{"compound": "KBiTi2O6", "space_group": "Pmm2", "method": "DFT-PBEsol", "formation energy from the elements [eV/atom]": -2.56}